* WRuO₄, (100) surface slab, about 10 Å thick ({110} on the underlying tetragonal axes), with S for the outermost O: DFT-PBE mean distance to the nearest neighbour 1.982 Å, height between the outermost atoms 10.79 Å, distance from a replaced site to the nearest atom of the rest of the film 2.220 Å